Simulation summary

Formula	System	Theory	Remark	Hirshfeld-partitioned spin magnetization on Zr [μB]	Total magnetization [μB]
1T-TiS2 monolayer, free-standing, with one top-side S point vacancy and one Zr atom	at the lowest-energy site	r2SCAN+rVV10	the spin state depends on the k-mesh; the atom pulls one of the sheet's from its place; a lower state that displaces an atom of the sheet isn't counted	0.14	3.99